Computed values

KEuO2 (space group P63/mmc) by DFT (r2SCAN) → total magnetic moment per atom 1.50 μB/atom